| crystal | space group | case | method | remark | result |
|---|---|---|---|---|---|
| (001)-oriented tetragonal Pt₅SiY surface | P4/mmm | - | r²SCAN | - | surface energy 1.8 J/m^2 |
| In4Ga3O9(AsO4) | R3 | - | r²SCAN+rVV10 | - | magnetic moment per atom 0.0 μ_B/atom |
| ThSnGe | Cmcm | - | r²SCAN | - | theoretical density 9.08 g/cm³; ΔE vs. competing phases -28 meV/atom; crystal binding energy relative to isolated atoms 5.02 eV atom⁻¹; DOS at EF 0.34 per eV per atom |
| monoclinic ClEu₆F₁₃ | P2₁/m | - | HSE06 | - | computed band gap 0.1 eV |
| PaRu2In | Fm-3m | - | r²SCAN+rVV10 | - | magnetic moment per atom 0.0 μ_B/atom |
| hexagonal CIn₂Nb₂ | P6₃/mmc | - | r²SCAN+rVV10 | - | ΔEf -0.4 eV atom⁻¹ |
| orthorhombic Cu₅Li₃PtSn₃ | Cmc2₁ | - | r²SCAN | - | modulus of rigidity (G) 48 GPa; tensile modulus 123 GPa |
| cubic AlPtTa | F4̄3m | neutral aluminum monovacancy, Al-rich conditions | r²SCAN | - | defect formation enthalpy ΔHf 4.6 eV |
| Y3GaC | Pnma | (100) surface | r²SCAN | perhaps lowered by a distortion | surface energy 1.2 J/m^2 |
| LiSrAs | P-6m2 | - | r²SCAN+rVV10 | - | modulus of rigidity (G) 31 GPa; tensile modulus 74 GPa |
| tetragonal Al₂BaC₂ | I4/mmm | - | r²SCAN | - | modulus of rigidity (G) 65 GPa; tensile modulus 160 GPa |
| tetragonal MnPSc | P4/nmm | - | r²SCAN | - | maximum magnetic moment on an individual atom 3.14 μB; volume magnetization μ0M 0.76 T; unsigned degree of spin polarisation at EF 57 %; energy by which FM order is favored over the best competing order 11 meV per magnetic atom |
| Sc6TaTe7I7 | R32 | - | optB86b-vdW | - | sliding energy barrier 0.20 meV Å⁻²; sliding energy barrier (higher value if there are two interlayer gaps) 0.60 meV Å⁻² |
| tetragonal AlCo₄Fe₂PdPt₈ | P4/mmm | - | r²SCAN | - | ΔEf -0.3 eV atom⁻¹ |
| tetragonal Ru₈Sn₅Ta₃ | P4/mmm | - | r²SCAN | - | cell volume per atom 16 Å³/atom |
| ZrTiRh | Amm2 | (001) surface | r²SCAN | - | ΔE_ads(H₂O) at the r²SCAN level -1.03 eV; ΔE_ads(NH₃) at the r²SCAN level -1.12 eV; r2SCAN adsorption energy difference (H₂O minus NH₃) 0.10 eV |